Calculated properties

crystal, symmetry, theory, result
Au2ZnSiTe4, No. 82, r²SCAN, lowest Γ-point phonon frequency excluding acoustic modes (imaginary reported as negative) 17.23 cm⁻¹
Y2GaC, No. 166, r²SCAN, V/N 21.3 Å³/atom